Computed values

Compound & Case & Theory & Remark & Core-level In 3d binding-energy shift (relative to its element's mean in the defect-free film) [eV] \\
\hline
amorphous InGaZnO4 of low density (5.24 g/cm³) & In atom (with a share of the trapped electrons; neighbours O at 2.04 and 2.19 Å; nearest metal In at 2.86 Å; 1.75 Å from the defect) at an O vacancy (charge 0; the missing O was bonded to 2 In and 2 Zn; nearest metals In at 1.8 Å, In at 2.2 Å, Zn at 2.5 Å and Zn at 2.6 Å) & LAK ΔSCF on r2SCAN geometries & not checked against measurements; a learned potential made the glass & 0.70 \\